Simulation summary

BaC₂O₄·H₂O [#12] by HSE06 → calculated Eg (direct) 5.03 eV
zavaritskite (BiOF) [P4/nmm] by HSE06 → calculated Eg (direct) 4.51 eV [experiment: band gap 3.6 eV (matlockite (PbFCl) type)]
P2O5 [C2] by B3LYP → calculated Eg (direct) 7.47 eV, crystal density 2.36 g cm⁻³, energy above the convex hull of competing phases 29 meV per atom [experiment: P2O5 (M (rhombohedral), R3c): density 2.331 g/cm³ (195 K, gas volumetry)]
AgCd₂(PO₄)₂ [#108] by HSE06 → calculated Eg (direct) 2.10 eV
BaMn₂N₂ [#139] by r²SCAN → calculated Eg (direct) 0.39 eV
TaVO4 [I41md] by r2SCAN+U → calculated Eg (direct) 1.36 eV
Zr₂Se₅ [#11] by r2SCAN+rVV10 → calculated Eg (direct) 1.00 eV
PtMoO5 [P21/c] by HSE06 → calculated Eg (direct) 2.33 eV